DFT results

- BiGeScTe4, atomically thin sheet: HSE lattice parameter along the a axis 4.251 angstrom, nearest-neighbor distance averaged over all atoms 2.951 angstrom, vertical distance between the top and bottom atoms 10.63 angstrom, minimum first-shell distance around Te 2.850 angstrom, maximum first-shell bond length around tellurium 3.253 angstrom
- Li2Ta2SeTe3 (P3m1), at 2 GPa: WC reciprocal of the direction-averaged inverse hole effective mass 0.785 m0